Calculated properties

compound	space group	system	method	remark	result
h-BN	P63/mmc	Be on B's site next to a vacancy of N, at the measured lattice, charge 0	DFT (r2SCAN)	such values missed their lab check, which had only other elements	B 1s core-electron binding energy shift ΔCEBE referenced to defect-free bulk (initial-state model, mean of 2 atoms at a distance of 1.8 Å from the defect centre) 1.21 eV; B 1s core-electron binding energy shift ΔCEBE referenced to defect-free bulk (initial-state model, mean of 2 atoms at a distance of 2.6 Å from the defect centre) -0.47 eV; B 1s core-electron binding energy shift ΔCEBE referenced to defect-free bulk (initial-state model, mean of 2 atoms at a distance of 3.2 Å from the defect centre) -0.49 eV; initial-state B 1s core-level shift ΔEB with respect to the perfect crystal for the atom at 3.6 Å from the defect centre 0.23 eV
cubic boron arsenide	F-43m, No. 216	C(As)–H(i) complex, in the q = 0 charge state	DFT (r2SCAN)	such values missed their lab check, which had only other elements; one k-point can split like atoms by about 0.3 eV	B 1s core-electron binding energy shift ΔCEBE referenced to defect-free bulk (initial-state model, mean of 3 atoms at a distance of 1.9 Å from the defect centre) 0.20 eV; initial-state B 1s core-level shift ΔEB with respect to the perfect crystal for the atom at 2.0 Å from the defect centre 0.63 eV; initial-state B 1s core-level shift ΔEB with respect to the perfect crystal for the atom at 4.0 Å from the defect centre -0.14 eV